r²SCAN+rVV10 run on CaZn2AlSi (Imm2) finished: ΔEf = -0.37 eV atom⁻¹
MS-B86bl run on InS (Fm-3m) (remark: doubtful: it includes the strain energy of another functional's geometry) finished: ΔEf = -0.28 eV atom⁻¹; vs experimental value: InS (Pnnm): formation enthalpy -138.1 kJ/mol (298.15 K)
HSE run on MgYScIn (F-43m) finished: ΔEf = -0.38 eV atom⁻¹
SevenNet-0 (machine-learned potential) run on Ni2AuAl (P4/mmm) finished: ΔEf = -0.36 eV atom⁻¹
r²SCAN run on BaCdOPo (P63mc) finished: ΔEf = -1.62 eV atom⁻¹
WC run on Pb2HfSe4 (I4/mmm) (remark: doubtful: it includes the strain energy of another functional's geometry) finished: ΔEf = -0.62 eV atom⁻¹
PET-OMat-S (machine-learned potential) run on WSnS2Te2 (C2) finished: ΔEf = -0.17 eV atom⁻¹
GGA-PBEsol run on Cd2Cu5O7 (R3m) finished: ΔEf = -0.55 eV atom⁻¹